When orthorhombic AlGa3Nb4Zr4 [Amm2, No. 38] is calculated with PET-MAD-S 1.6 (machine-learned potential) (remark: doubtful: the cell and its end members may not have kept one structure), the mixing enthalpy with respect to I4/mmm ZrNbGa and I4/mmm ZrNbAl is -1.683 meV/atom.
We ran DFT (r2SCAN) on orthorhombic AlGaNb2Zr2 [Cmcm, No. 63] (remark: doubtful: the cell and its end members may not have kept one structure) and found that its mixing enthalpy with respect to I4/mmm ZrNbGa and I4/mmm ZrNbAl is 1.883 meV/atom.